DFT results

NbVC [P3m1], neutral C vacancy (next to 6 V), 36-atom cell
functional: r²SCAN-L
average DOS within approximately ±0.4 eV of the Fermi level: 0.690 states/eV per atom

KLaFe2O6 [P4/mmm, no. 123], neutral V_K, 40-atom cell
functional: r2SCAN
average DOS within approximately ±0.4 eV of the Fermi level: 0.153 states/eV per atom
spin polarization around the Fermi energy: 30.81 %
M_tot per cell: 30.98 μ_B
maximum local spin moment: 3.238 μ_B

V8N [P4_2/mnm, no. 136], (100) face, 17.2 Å film
functional: PBEsol
average DOS within approximately ±0.2 eV of the Fermi level: 1.051 states/eV per atom

Pd8Sn [I4/mmm, no. 139], (110) face, 17.6 Å film
functional: LDA
average DOS within approximately ±0.2 eV of the Fermi level: 1.156 states/eV per atom

SrCaSe4 [P4/nbm]
functional: r2SCAN
ΔH_f: -1.5 eV/atom

tellurium(VI) oxide [P6_322, no. 182], Ta_Te, 1 in 12
functional: LDA
remark: doubtful
M_tot per cell: 0.004 μ_B
maximum local spin moment: 0.000 μ_B

Cu4Au4In [Cm, no. 8]
functional: PET-MAD-S 1.6 (machine-learned potential)
G_VRH: 26.14 GPa
Young's modulus E in the Hill approximation: 72.83 GPa
highest Gamma-point phonon wavenumber of the calculated cell: 176.3 cm⁻¹
Poisson's ratio (Hill): 0.393
polycrystalline P-wave velocity: 3.280 km s⁻¹
polycrystalline shear wave velocity: 1.376 km s⁻¹

Pd2CuSn4 [C2/m, no. 12]
functional: PET-OMAD-S (machine-learned potential)
atomic volume: 20 Å3/atom